Computed values

compound & symmetry & method & real part of the relative permittivity at 633 nm & ε$_2$ at 633 nm \\
\hline
Sc$_2$MgNi$_2$ & Immm & r2SCAN meta-GGA & -2.8 & 19 \\
ScNi$_4$P$_2$ & P4$_2$/mnm & r2SCAN meta-GGA & -4.4 & 12 \\
NiAuSb2 & P-3m1 & r2SCAN meta-GGA & -12 & 24 \\
HoNi₂B₂C (holmium nickel borocarbide) & I4/mmm, tetragonal & r2SCAN meta-GGA & 1.8 & 18 \\
Sc3Rh5Pd2P2 & I4/mmm & r2SCAN meta-GGA & 4.8 & 23 \\
Ti$_9$O$_2$N$_4$ & P$\bar{3}$c1 & r2SCAN meta-GGA & 2.6 & 18 \\
BaMg$_5$Cu$_2$ & Immm & r2SCAN meta-GGA & -14 & 12 \\
Y$_2$Al$_3$Si & Pmm2 & r2SCAN meta-GGA & -0.67 & 27 \\
Ta4Nb4Tc & I4/mmm & r2SCAN meta-GGA & 0.74 & 20 \\
Ba$_2$In$_2$Bi$_2$Sb & C2/m & r²SCAN+rVV10 & 2.3 & 12 \\
ScRh$_2$Si$_2$ & I4/mmm & r2SCAN meta-GGA & -1.8 & 20 \\
AuPd₃Te₈ & C2/m & r²SCAN+rVV10 & -26 & 19 \\
Ni$_2$PdCu$_6$ & P$\bar{6}$m2 & r2SCAN meta-GGA & -13 & 16 \\
MnFeGa & I4mm & r2SCAN meta-GGA & 1.8 & 15 \\
ZrMn$_2$Al$_5$ & I4/mmm & r2SCAN meta-GGA & 3.8 & 25 \\
Fe$_3$Ni & Immm & r2SCAN meta-GGA & -5.3 & 16 \\